Computed values

We ran LAK on RuIr2NbO8 (Cmm2) and found that its average DOS within approximately ±0.4 eV of the Fermi level is 0.282 states/eV per atom, its spin polarization P close to the Fermi level is 9.80 % and its maximum site-projected spin moment is 1.100 Bohr magnetons. When FeGe₂ (No. 69) is calculated with DFT-PBEsol, the average DOS within approximately ±0.4 eV of the Fermi level is 0.474 states/eV per atom and the maximum site-projected spin moment is 1.283 Bohr magnetons. As measured, FeGe2 (I4/mcm) has an ordered moment of 1 μB (for Fe, 4.2 K, approximate). We ran DFT-r2SCAN on Ga2Al4N3Sb3 (P3m1) and found that its average DOS within approximately ±0.4 eV of the Fermi level is 0.266 states/eV per atom. We ran DFT-PBEsol on Ti₄CuLiS₈ (No. 216) (under uniaxial strain of +2% in the [111] direction) (remark: doubtful) and found that its average DOS within approximately ±0.4 eV of the Fermi level is 0.493 states/eV per atom. When Ni₃CoSi₈ (No. 123) is calculated with DFT-r2SCAN, the average DOS within approximately ±0.4 eV of the Fermi level is 0.149 states/eV per atom. When ReWSe₄ (No. 11) is calculated with PBE+D3(BJ), the average DOS within approximately ±0.4 eV of the Fermi level is 0.321 states/eV per atom. We ran DFT-r2SCAN on ordered W₀.₃₇₅Mo₀.₆₂₅N (No. 164) (remark: doubtful: the cells may differ in a second way, such as a distortion that only some of them made, so their differences needn't come from the stated change) and found that its average DOS within approximately ±0.4 eV of the Fermi level is 0.427 states/eV per atom and its energy relative to the Cm ordering is 30.50 meV per atom. We ran DFT (LDA) on IrTi₅Hf₂Si₈ (No. 6) (under biaxial strain of +3.6% in the (010) plane, other dimensions fixed) and found that its average DOS within approximately ±0.4 eV of the Fermi level is 0.542 states/eV per atom. We ran DFT (LDA) on CoMgO₂ (No. 47) (+1% isotropic strain within the (100) plane) (remark: doubtful) and found that its average DOS within approximately ±0.4 eV of the Fermi level is 0.726 states/eV per atom. When Ta₂Hf₃Se₈Te₂ (No. 156) (at a pressure of 0.5 GPa) is calculated with DFT-PBE, the average DOS within approximately ±0.4 eV of the Fermi level is 0.370 states/eV per atom. When Fe₃MoLi₄P₄ (No. 38) (-3% isotropic strain within the (100) plane) is calculated with DFT (LDA), the average DOS within approximately ±0.4 eV of the Fermi level is 0.607 states/eV per atom, the spin polarization P close to the Fermi level is -22.18 % and the maximum site-projected spin moment is 0.875 Bohr magnetons. We ran optB86b-vdW on Ti3MoSi8 (C222) and found that its average DOS within approximately ±0.4 eV of the Fermi level is 0.350 states/eV per atom. We ran PBE+D3(BJ) on ordered TaWS₃.₅Se₀.₅ (No. 156) and found that its average DOS within approximately ±0.4 eV of the Fermi level is 0.324 states/eV per atom. When NbW2MoSe8 (Pmm2) is calculated with GFN1-xTB (tight binding), the average DOS within approximately ±0.4 eV of the Fermi level is 0.301 states/eV per atom. When MoSi2C3 (P3m1) is calculated with DFT-PBE, the average DOS within approximately ±0.4 eV of the Fermi level is 0.277 states/eV per atom. When NbTaTiN₃ (No. 12) is calculated with DFT (LDA), the average DOS within approximately ±0.4 eV of the Fermi level is 0.418 states/eV per atom and the energy relative to the Imm2 ordering is 1.012 meV per atom.